First-principles data

Calculations on the band of the bend of NH bonded to two Si (mixed with the torsion of OH bonded to Si; the lower in wavenumber of 2 such; one mode per cell) at the reacting site before the step O-H* + Hf(NMe2)4 → O-Hf(NMe2)3* + HNMe2 on β-Si3N4(0001) with 6.0 OH/nm² and 6.0 NH/nm² (A_cell = 1.5 nm²) with r²SCAN+rVV10 yield a contrib. of named motion to band of 73 %.
Calculations on the band of the bend of OH bonded to Si (mixed with the Si-O stretch of OH bonded to Si; motion of the slab's own bonds; 2 modes per cell) at the reacting site before the step O-H* + HfCp(NMe2)3 → O-Hf(C5H5)(NMe2)2* + HNMe2 on α-cristobalite SiO2(101) with 4.9 single silanols per nm² (1.6 nm² cell) with r²SCAN+rVV10 yield a contrib. of named motion to band of 60 %.